Computed values

formula, symmetry, case, theory, remark, surface energy [J/m2]
SrAl, R-3m, "(11-20) surface, 6.7 Å film", DFT-r2SCAN, -, 0.7
PdNiCu2, No. 166, "(11-20) slab, 5.2 Å thick film", SevenNet-l3i5 (machine-learned potential), -, 1.7
Rb2H2Te, No. 15, "(010) slab, 11.8 Å thick film", PET-OMAD-S (machine-learned potential), -, 0.1
NaAgIn2Te4, No. 121, "(100) slab, 16.0 Å thick film", DFT-PBEsol, -, 0.5
Ta3Cr, No. 123, "(110) slab, 4.5 Å thick film", MS0, doubtful: it includes the strain energy of another functional's geometry, 2.7
Ba5P4, No. 64, "(001) slab, 4.2 Å thick film", DFT-HSE06, -, 0.5
CaPtSiGe2, No. 107, "(100) slab, 17.4 Å thick film", DFT (LDA), doubtful: it includes the strain energy of another functional's geometry, 1.0
Ti2TaNb8, C2/m, "(001) surface, 12.3 Å film", BEEF-vdW, doubtful: it includes the strain energy of another functional's geometry, 2.3
TiAl3N4, I4/mmm, "(100) surface, 8.2 Å film", DFT-r2SCAN, -, 1.5
MnCu2Ga, No. 225, "(110) slab, 4.1 Å thick film", DFT-r2SCAN, doubtful: it includes the strain energy of another functional's geometry, 1.3
Bi2Si2O7, C2/m, "(110) surface, 5.6 Å film", SG4, doubtful: it includes the strain energy of another functional's geometry, 0.7
Ge2STe, P21/m, "(010) surface, 10.0 Å film", DFT-HSE06, -, 0.2
LuSF, R-3m, "(11-20) surface, 5.8 Å film", DFT-PBEsol, -, 1.0
W5Mo, No. 12, "(110) slab, 12.0 Å thick film", DFT-PBEsol, -, 4.0
zinc blende ZnPo, -, "(110) slab, 6.7 Å thick film", DFT-HSE06, -, 0.2
Sc6ZnSe5, No. 12, "(010) slab, 11.4 Å thick film", DFT-r2SCAN, -, 0.9
Zr3In2Al, No. 123, "(110) slab, 8.7 Å thick film", DFT-r2SCAN, -, 1.4
zircon-type YbVO4, -, "(110) slab, 4.9 Å thick film", HISS, doubtful: it includes the strain energy of another functional's geometry, -0.2
Pd2AsTe, No. 187, "(11-20) slab, 9.9 Å thick film", PET-MAD-S 1.6 (machine-learned potential), -, 0.6
Y2PtAs2, No. 186, "(11-20) slab, 8.5 Å thick film", PET-OMAD-S (machine-learned potential), -, 1.3
TlPO3, No. 14, "(001) slab, 6.0 Å thick film", DFT-HSE06, -, 0.1
Ni6Zn8Ga, R-3, "(0001) surface, 9.7 Å film", PET-OMat-S (machine-learned potential), -, 1.2
Hf4AlP, No. 97, "(100) slab, 16.3 Å thick film", MS1, doubtful: it includes the strain energy of another functional's geometry, 2.4
Rh2In2Sn, P-3m1, "(10-10) surface, 7.7 Å film", DFT-PBEsol, -, 1.5
KNi2Sb2P2, No. 71, "(100) slab, 12.6 Å thick film", DFT-PBEsol, -, 0.9
CsGaH4, No. 62, "(100) slab, 4.9 Å thick film", PET-OMat-S (machine-learned potential), "doubtful: the cells may differ in a second way, such as a distortion that only some of them made, so their differences needn't come from the stated change", 0.1
Ca2ScBiO6, No. 14, "(010) slab, 8.6 Å thick film", DFT-HSE06, -, 1.3
CeRu4Sn6, No. 121, "(001) slab, 14.6 Å thick film", N12, -, 1.5
SrGa2Al, No. 62, "(110) slab, 9.1 Å thick film", PET-OMat-S (machine-learned potential), -, 0.7
KBiSSe, No. 160, "(11-20) slab, 4.2 Å thick film", DFT-PBEsol, -, 0.3
rock-salt SrS, Fm-3m, "(001) surface, 17.9 Å film", DFT (LDA), doubtful: it includes the strain energy of another functional's geometry, 0.5
Ag4CuZn5, No. 123, "(110) slab, 4.2 Å thick film", DFT-HSE06, doubtful: it includes the strain energy of another functional's geometry, 0.9